Ag$_{2}$Ge$_{3}$ (P6$_{3}$/mmc, hexagonal) / DFT (PBEsol) / formation energy per atom: 0.22 eV atom⁻¹
Ga7AlSe8 (P3m1) / PET-OMAD-S (machine-learned potential) (remark: doubtful: it includes the strain energy of another functional's geometry) / formation energy per atom: -0.57 eV atom⁻¹
Pd2AuTe6 (P-31m), P-31m order with 33% unlike pairs / r2SCAN meta-GGA / formation energy per atom: -0.23 eV atom⁻¹
In$_{5}$CuS$_{4}$Se$_{4}$ (P$\bar{4}$2m, tetragonal) / SevenNet-0 (machine-learned potential) / formation energy per atom: -0.52 eV atom⁻¹
La$_{4}$AsTe$_{3}$ (Cmmm, orthorhombic) / HSE06 hybrid DFT / formation energy per atom: -1.86 eV atom⁻¹
Hf6P2As (P-62m) / r2SCAN meta-GGA / formation energy per atom: -0.90 eV atom⁻¹
AlKTe$_{2}$ (C2/c, monoclinic) / DFT (PBEsol) / formation energy per atom: -0.73 eV atom⁻¹
Pt$_{2}$SeO (P4/mmm, tetragonal) / DFT-LDA (remark: doubtful: it includes the strain energy of another functional's geometry) / formation energy per atom: 0.33 eV atom⁻¹